Calculated properties

| crystal | space group | theory | remark | result |
|---|---|---|---|---|
| monoclinic Sr5Pd2Bi5 | C2/m | r2SCAN+rVV10 | - | Fermi-level DOS projected onto Sr 4d orbitals (per eV per Sr atom) 0.14; Fermi-level DOS projected onto Pd 4d orbitals (per eV per Pd atom) 0.31; Fermi-level DOS projected onto Bi 6s orbitals (per eV per Bi atom) 0.010; Fermi-level DOS projected onto Bi 6p orbitals (per eV per Bi atom) 0.30 |
| triclinic Ba2Co4O7Cl | P-1 | r2SCAN+U | - | V/N 15 Å³ per atom |
| rhombohedral Y2GeCl2 | R-3m | r2SCAN+rVV10 | - | theoretical electronic band gap 0.3 eV |
| cubic Ni3VSe4 | P-43m | HSE06 | - | theoretical electronic band gap 1.4 eV |
| V3SI3Br4 | Cm | r2SCAN+U+rVV10 | - | number of 3d electrons per vanadium atom in filled states 3.5; VBM-referenced center of mass of the occupied V 3d partial DOS -1.94 eV; number of 3p electrons per sulfur atom in filled states 4.7; VBM-referenced center of mass of the occupied S 3p partial DOS -2.40 eV; number of 5p electrons per iodine atom in filled states 5.2; VBM-referenced center of mass of the occupied I 5p partial DOS -2.17 eV |
| NbPdB | Cmcm | r²SCAN | - | resistivity–mean free path product along the worst axis 24.4 ×10⁻¹⁶ Ω m² |
| orthorhombic Ba2NbSbO6 | Pmmn | r²SCAN | - | V/N 16 Å³ per atom |
| cubic Ni2Pt6B | Fm-3m | r²SCAN | - | average net Bader charge per Ni atom 0.59 e; average net Bader charge per Pt atom -0.30 e; average net Bader charge per B atom 0.59 e |
| triclinic C30H30Gd2N2O16 | P-1 | r2SCAN+rVV10 | - | hole effective mass at 5° from [01−1] 5.7 m_0; hole effective mass at 8° from [011] 34 m_0 |
| triclinic Co3Mn3V2O16 | P1 | HSE06 | - | theoretical min. direct gap 2.49 eV |
| tetragonal Nb4MoRu | P4/mmm | r²SCAN | - | ε2^inter(0.5 eV) 90; ε2^inter(0.75 eV) 58; ε2^inter(1 eV) 48; ε2^inter(1.25 eV) 40; ε2^inter(1.5 eV) 35; ε2^inter(2 eV) 33 |
| CaCu3Fe2Sb2O12 | Pn-3 | HSE06 | - | theoretical min. direct gap 3.30 eV; theoretical Eg (with SOC) 3.19 eV |
| monoclinic TaWTe4 | Cm | r2SCAN+rVV10 | metallic, and in good metals electrons carry most of the heat | bulk modulus divided by modulus of rigidity 2.12; longitudinal wave velocity 2.89 km s⁻¹; speed of sound (transverse waves) 1.56 km s⁻¹; Debye sound velocity vD 1.74 km s⁻¹; Debye temperature 174 K; amorphous limit of the lattice thermal conductivity 0.38 W m⁻¹ K⁻¹ |
| orthorhombic La2NCl3 | Ibam | r²SCAN | - | energy separation between the two highest valence bands 0.06 eV |
| monoclinic Sc6C2NSe3 | C2/m | r²SCAN | - | average Bader volume per Sc atom 10.0 Å³; average Bader volume per C atom 18.6 Å³; average Bader volume per N atom 16.6 Å³; average Bader volume per Se atom 25.9 Å³ |
| monoclinic Cs3CrS4 | Cm | HSE06 | - | theoretical min. direct gap 1.48 eV |
| Sc4TeSe2 | Cmcm | r²SCAN | - | average Bader volume per Sc atom 14.2 Å³; average Bader volume per Te atom 39.5 Å³; average Bader volume per Se atom 29.7 Å³ |
| CsK2Cu3P2 | R-3m | r2SCAN+rVV10 shifted to the HSE06 gap | - | theoretical onset energy in excess of the band gap Eg 0.07 eV; direct-transition absorption onset at α = 10 × 10⁴ cm⁻¹ 2.51 eV; absorption coefficient at 589 nm from direct transitions 2.3 per μm; ideal solar cell efficiency for a 0.5 μm thick absorber with direct absorption only 21.4 % |
| orthorhombic BaLaAuTeS2 | Cmcm | r2SCAN+rVV10 | - | V/N 30 Å³ per atom |
| monoclinic C14H9Cu2N5S2 | P21 | r2SCAN+rVV10 | - | bulk modulus divided by modulus of rigidity 2.56; longitudinal wave velocity 4.08 km s⁻¹; speed of sound (transverse waves) 2.06 km s⁻¹; Debye sound velocity vD 2.31 km s⁻¹; Debye temperature 312 K; amorphous limit of the lattice thermal conductivity 0.94 W m⁻¹ K⁻¹ |
| GdCuSnTe3 | Cmcm | r2SCAN+rVV10 | - | nearest-neighbour bond length d(Cu–Te) 2.63 angstrom; nearest-neighbour bond length d(Gd–Te) 3.06 angstrom; nearest-neighbour bond length d(Sn–Te) 3.19 angstrom |
| tetragonal Tl2BiCuCl6 | I4mm | r2SCAN+rVV10 | - | energy above the convex hull 54 meV atom⁻¹; atomization energy per atom 3.02 eV atom⁻¹; D_calc 5.49 g cm⁻³; formation enthalpy with spin-orbit coupling -1.020 eV atom⁻¹ |
| tetragonal TlAgFeBr4 | I-4 | r2SCAN+U+rVV10 | - | nearest-neighbour bond length d(Fe–Br) 2.49 angstrom; nearest-neighbour bond length d(Ag–Br) 2.67 angstrom; nearest-neighbour bond length d(Tl–Br) 3.23 angstrom |
| rhombohedral Ra2ScWO6 | R-3m | r2SCAN+U | - | V/N 14 Å³ per atom |